Calculated properties

Nb4Co3Ni3Ti2 in Pm, #6 was studied in PET-OMat-S (machine-learned potential), where its formation energy equals -0.25 eV per atom.